reaction TaBr5* + AlI3* → AlBrI3* + TaBr4* on the Al-terminated Al3Ta(110) surface by r2SCAN+rVV10//rev-vdW-DF2 (remark: this method puts whole depositions too far uphill; a bond is so stretched that an adsorbate may be little more than its pieces) → reaction energy E_rxn, non-interacting separate adsorbates -0.30 eV
the reaction Ti(CH3NCH2)* → Ti* + CH3NCH2* on Si-terminated C54-TiSi2(111) by r2SCAN+rVV10//rev-vdW-DF2 (remark: this method puts whole depositions too far uphill) → reaction energy E_rxn, non-interacting separate adsorbates -0.03 eV
amorphous HfO2 with 6.7 OH per nm², reaction [C6H5N]H* + HfCp(NMe2)3 → [C6H5N]Hf(C5H5)(NMe2)2* + HNMe2 (HfCp(NMe2)3 = (cyclopentadienyl)tris(dimethylamido)hafnium) at a full inhibitor layer of aniline (bound by aniline + OH* → C6H6N* + H2O; 4.2 per nm²), less one molecule per cell,, 1.19 nm² cell by HSE06-D3(BJ)//r2SCAN+rVV10 (remark: not checked against measurements; one patch of a glass that a learned potential made; the separated products may be too high) → reaction energy including product desorption, relative to the separated reactants 0.00 eV
otherwise H-covered Si(001)-2×1, reaction SiH3* + H* → SiH2* + H2(g) (elimination from an adsorbed fragment; the group's H leaves with the other site's H) at the two atoms of one dimer (Ge-SiH3 and Ge-H), 2.36 nm² cell by r2SCAN+rVV10 (remark: not checked against measurements; the path's product lies well above the lowest) → reaction energy with products at infinite separation 2.34 eV
uncovered Ru(0001) surface, reaction AlMe2(OiPr) → AlMe(OiPr)* + Me* (dissociative adsorption), surface supercell of 1.01 nm² by RPBE//r2SCAN+rVV10 (remark: not checked against measurements) → reaction energy from separated reactants to product -0.48 eV, reaction energy ΔE, separated reactants → product, at the most favorable site found -0.86 eV
otherwise H-covered Si(110), reaction SiH2Cl* + H* → SiH2* + HCl(g) (elimination from an adsorbed fragment; the group's Cl leaves with the other site's H, and its Si atom bonds to that site) at two bonded surface atoms (Si-SiH2Cl and Si-H), 1.25 nm² cell by rev-vdW-DF2//r2SCAN+rVV10 (remark: not checked against measurements) → reaction energy with products at infinite separation 2.39 eV, reaction energy, final state = products on the surface before desorption 2.20 eV, desorption energy of the gas-phase product 0.19 eV
MoO(CH3)F3* → MoOF3* + CH3* on Mo(110) by RPBE//rev-vdW-DF2 (remark: this method puts whole depositions too far uphill) → reaction energy E_rxn, non-interacting separate adsorbates -0.87 eV
Ir(CO)2* → Ir(CO)* + CO* on Ir(111) by r2SCAN+rVV10//rev-vdW-DF2 (remark: this method puts whole depositions too far uphill) → reaction energy E_rxn, non-interacting separate adsorbates -0.11 eV